Calculated properties

According to r2SCAN+rVV10, Br<sub>3</sub>LiSn (R-3c, rhombohedral) has a cell volume per atom of 31 Å3/atom.